Calculations on a Mn_i center in cubic ordered Ga0.875Al0.125As (F-43m) (alloy with an ordered atomic arrangement) with HSE (remark: a lower state may be missing; spin-orbit coupling matters here, and is left out; less sure for a partly filled d or f shell; this method missed its lab check) yield a double donor level (2+/+) above Ev of 1.12 eV and a double donor level (2+/+) below Ec of 0.36 eV.
Calculations on ZrF4 adsorbed on Al-terminated D023-ZrAl3(110) with rev-vdW-DF2 (remark: this method missed its lab check on binding energies) yield a Gibbs adsorption energy within the harmonic approximation at 200 °C and 10 Pa of -0.81 eV, a Gibbs adsorption energy within the harmonic approximation at 300 °C and 10 Pa of -0.53 eV and a Gibbs adsorption energy within the harmonic approximation at 400 °C and 10 Pa of -0.26 eV.
With r2SCAN+rVV10, we obtain for the reaction O-Ge(OEt)3* + Sb(SiMe3)3 → O-Ge(OEt)2(Sb(SiMe3)2)* + SiMe3(OEt) (ligand swap with a co-reactant; following O-H* + Ge(OEt)4 → O-Ge(OEt)3* + EtOH; the grafted Ge is bonded to one O of the surface) on hydroxylated (101) surface of α-cristobalite SiO2, 4.9 OH nm⁻², all single silanols (1.63 nm² surface cell) a TS distance between the Ge and Sb atoms that become bonded of 2.61 angstrom, a TS distance between the Si and O atoms that become bonded of 2.08 angstrom, a TS bond length of the Sb–Si bond that is cleaved of 2.67 angstrom, a TS bond length of the Ge–O bond that is cleaved of 2.14 angstrom and a lower bound on ν_imag at the transition state of 109 1/cm.
Calculations on a parallel bilayer of Sb2Te3 in AbCaB AbCaB stacking (sites lettered from the bottom, anions in capitals) with rev-vdW-DF2 (remark: not checked against measurements) yield a valence band maximum with respect to the top-surface vacuum level of -4.945 eV and a conduction band edge with respect to the vacuum level above the slab of -4.483 eV.
With RPBE on r2SCAN geometries, we obtain for Sn migration by the interstitial mechanism in WSi2 (I4/mmm) (remark: not checked against measurements) a barrier to migration parallel to the (001) plane of 2.63 eV and an upper limit on the migration energy for diffusion in all three dimensions of 3.83 eV.
With ωB97M-V/C-PCM//B3LYP-D4, we obtain for the aqueous cleavage of the Si-N bond of Si(NH2)2(OH)-N(SiH3)2 (a cluster model of silicon nitride) by H2PO4⁻ (3 further explicit waters, etchant at 1 mol/L, associative path) (remark: this method missed its lab check; the change with temperature is unreliable; ωB97M-V's Si-N barriers are far below those from measured etch rates) a log10 of the Eyring rate constant per bond (s⁻¹) at 80 °C and 1 M etchant of 3.6 and a log10 of the Eyring rate constant per bond (s⁻¹) at 160 °C and 1 M etchant of 3.3.
Calculations on a 4-atom Al cluster on hydroxylated monoclinic HfO2(-111), with 2.3 terminal OH and 2.3 bridging OH per nm² (lowest-energy isomer identified, without surface reaction) with rev-vdW-DF2 (remark: the same calculation in r2SCAN+rVV10 missed its lab check) yield a cluster binding energy per atom vs. separated adatoms on the surface (positive = bound) of 0.31 eV, a formation energy per atom relative to the bulk metal of 0.90 eV and a binding energy per atom relative to free atoms (positive = bound) of 2.44 eV.
Calculations on RhCl3 adsorbed on Si-terminated MnP-type RhSi(011) (axes b < a < c) precovered with 12.6 Si per nm² (1.58 nm² cell) with r2SCAN+rVV10//rev-vdW-DF2 (remark: the same calculation in rev-vdW-DF2 missed its lab check on clean surfaces; the surface itself rearranges; the layer rearranges into a higher form than its reference, and a lower one may exist; it may split as it lands; the search may have missed a lower arrangement of the layer) yield an adsorption energy (negative values indicate binding) of -6.32 eV.
With r2SCAN+rVV10, we obtain for the band of the Si-N stretch of NH2 bonded to Si (mixed with the motion of the slab's own bonds; 6 modes per cell) at the reacting site before the step N-MoF5* + N2H4 → N-MoF4(NHNH2)* + HF (earlier: MoF6 binds at N-H and loses F as HF; one surface proton had also moved) on β-Si3N4(0001) (NH2: 6.0 nm⁻², NH: 6.0 nm⁻²) (cell area 1.5 nm²) an average bond length for the stretching mode of 1.713 angstrom and a k∥ (Cartesian, interatomic, along the bond) of 21.9 eV/Å².
With r2SCAN+rVV10, we obtain for the etch step (*Si)CH3 + *Si-H → *Si-*Si + CH4(g) (CH4 leaving, with a neighbour's H; once the site has reacted with 2 H2) on 4H-SiC(000-1) with a monolayer of H (one on each outermost C atom) (0.98 nm² surface cell) (remark: not checked against measurements; may include the relief of strain in an etched pit; on the hexagonally stacked one of this polytype's two terraces; other bonds change too) an energy of reaction to the adsorbed products, before desorption of -0.88 eV.
With r²SCAN, we obtain for an O atom (bonded to 1 In and 2 Zn; 3.26 Å from the defect) at an O vacancy with one H 4.1 Å away (charge -1; as H on metal; the missing O was bonded to 2 In and 2 Zn; the metals nearest to the vacant site are Zn at 1.6 Å, In at 1.8 Å, In at 2.5 Å, In at 3.1 Å and Zn at 3.3 Å) in indium zinc oxide (amorphous, 1 In per 1 Zn) (remark: such values missed their lab check; a learned potential made the glass; metals trap two of the electrons, and in HSE06 such forms are almost never as stable as charge +1) a C_Q(¹⁷O) of 4.88 MHz and a quadrupolar asymmetry parameter ηQ of 0.11.
With LAK on r2SCAN geometries, we obtain for an O atom (bonded to 2 In and 1 Ga; 3.47 Å from the defect) at interstitial H (charge +1; as a hydroxyl; nearest metals Ga at 2.4 Å, In at 2.5 Å, Ga at 2.5 Å, Ga at 2.8 Å and Ga at 3.0 Å) in amorphous In-Ga-Zn oxide (In:Ga:Zn = 2:3:1) (remark: such values missed their lab check; a learned potential made the glass; includes a lasting rearrangement of the glass) a C_Q(¹⁷O) of 2.17 MHz.
Calculations on an ordered monolayer of the alcohol C12H26O (R-OH → RO* + H*, R = dodecyl, H* on a surface anion) on bare AlN(10-10) (2.59 molecules per nm², 2 per cell) with r2SCAN+rVV10 on rev-vdW-DF2 geometries (remark: not checked against measurements) yield a reaction energy per molecule relative to the uncoated surface and gas-phase molecules (negative = favorable) of -4.26 eV.
With r²SCAN, we obtain for an extra F atom in amorphous W36Si14N50 (mean over cells, at the highest saddle of the easiest endless path) (remark: a learned potential made the glass) a shortest F–host distance of 1.93 angstrom and a CN of F of 3.7.
Calculations on a S_O center in monoclinic zirconium(IV) oxide (P21/c) (charge +3, spin 1/2, on the O site with 3 Zr at a mean 2.09 Å, about C1 symmetry, nucleus: Zr with 7 O at 2.02 to 2.38 Å, 3.46 Å from the atom with the most spin) with PBEsol on HSE06 geometries (remark: this charge is never the stable one) yield a CQ(⁹¹Zr) of 35.0 MHz and a N↑ − N↓ in the atom's Voronoi cell of 0.010 electrons.
With r2SCAN with half a core hole, we obtain for an O atom (neighbours Zn at 1.97 Å (which has 4 O), Zn at 2.00 Å (4 O), In at 2.12 Å (6 O), Zn at 2.19 Å (5 O)) in indium zinc oxide (amorphous, 1 In per 2 Zn) (non-defective cell, melt-quench realization 3, spectrum broadened by 1 eV, photon energies calibrated using the experimental ZnO peak) (remark: not checked against measurements; a learned potential made the glass) an O K-edge absorption cross section at the 1st of 3 peaks of 0.93 Mb, an O K-edge XAS peak cross-section (peak 2 of 3) of 1.11 Mb and an oxygen K-edge X-ray absorption cross section at peak 3 of 3 of 0.50 Mb.